Calculated properties

1. fluorinated (0001)-oriented alpha-phase Al₂O₃, fluorine areal density 15.3×10¹⁴ cm⁻², reaction Al(Me2amd)2* + F* → Al vacancy + AlF(Me2amd)2(g) (Me2amd = N,N'-dimethylacetamidinate) at a top Al atom (originally bonded to 3 O and 3 F), 1.37 nm² surface cell: ωB97M-V//r²SCAN+rVV10 (remark: not checked against measurements) E_des(etch product) 2.32 eV
2. fluorinated m-HfO₂(1̄11) with 18.3 F/nm², reaction Hf(NMe2)2* + 2 F* → Hf vacancy + HfF2(NMe2)2(g) at a top Hf atom (originally bonded to already come out onto the surface, 6.3 Å from its site, and has 6 F), rebuilt surface, 1.31 nm² simulation cell: HSE06-D3(BJ)//r²SCAN+rVV10 (remark: not checked against measurements; the surface has many rebuilt forms, and lower ones may exist; the surface is metastable, as it has a lower form) E_des(etch product) 2.83 eV
3. a-AlOF, reaction AlBr* + 2 F* → Al vacancy + AlF2Br(g) at a top Al atom (originally bonded to 4 F and 2 O), rebuilt surface, 1.39 nm² simulation cell: rev-vdW-DF2//r²SCAN+rVV10 (remark: not checked against measurements; one site of one small amorphous model) E_des(etch product) 4.65 eV
4. (100) surface of δ-ZnCl₂, reaction Zn(CH3)2* → Zn vacancy + Zn(CH3)2(g) at a top Zn atom (originally bonded to 4 Cl), 1.82 nm² surface cell: rev-vdW-DF2//r²SCAN+rVV10 (remark: not checked against measurements; a state may be metastable) E_des(etch product) 0.93 eV